Calculated properties

According to DFT (PBEsol), NiPd [#141] (in the NiCu lattice) has an average nearest-neighbor distance ⟨dNN⟩ of 2.475 Å and an avg. NN distance at the Pd site (12 neighbors) of 2.479 Å.
According to PBE+D3, aluminum arsenide (-0.8% [001] uniaxial strain) has a lowest zone-centre optic mode frequency (negative when imaginary) of 351.6 cm⁻¹.
According to DFT-LDA, TiIn₃N₄ [#221] has a bulk modulus B of 202 GPa.
At the DFT (PBEsol) level, rock salt niobium carbide [#225] shows a lattice parameter a of 4.448 Å, a mass per unit volume of 7.916 g/cc, an average nearest-neighbor distance ⟨dNN⟩ of 2.224 Å and a mean Nb–neighbor distance (6 nearest neighbors) of 2.224 Å. Experimentally, NbC (Fm-3m) has a = 4.47 Å (fcc, 298 K) and a density of 7.79 g/cm³ (NaCl type, X-ray density).